monoclinic Al14Mg3O24 (Cm, #8), interstitial Mg, in the growth that favours it most | r²SCAN with HSE06 band edges | defect formation energy at mid-gap: -2.28 eV